First-principles data

compound, space group, functional, remark, result
Zn4Se2STe, I-42m, DFT-r2SCAN, -, hole conductivity effective mass (directional harmonic mean) 0.340 mₑ; G_Hill 30.78 GPa; modulus of elasticity (Hill average) 79.67 GPa; c11 90.08 GPa; c12 51.36 GPa; c13 51.93 GPa
CsRb2LaF6, C2/m, DFT-r2SCAN, doubtful, hole conductivity effective mass (directional harmonic mean) 3.156 mₑ